| compound | space group | system | functional | remark | result |
|---|---|---|---|---|---|
| monoclinic ZrO2 | P21/c | Sc on Zr's site next to Sc on Zr's site, charge -1, spin 1/2, about C1 symmetry, nucleus: Sc with 7 O at 2.06 to 2.35 Å, part of the defect, 2.19 Å from the atom with the most spin | DD-PBE0 on HSE06 geometries | not checked against measurements; this charge is never the stable one | ⁴⁵Sc quadrupolar coupling constant CQ -12.1 MHz |
| wurtzite AlN | - | nitrogen self-interstitial paired with scandium incorporated on the aluminum sublattice (N_i–Sc_Al), charge +1, spin 1, about Cs symmetry, nucleus: Sc with 6 N at 2.02 to 2.55 Å, part of the defect, 2.14 Å from the atom with the most spin | HSE06 hybrid DFT | not checked against measurements | ⁴⁵Sc quadrupolar coupling constant CQ -39.9 MHz; ηQ 0.26 |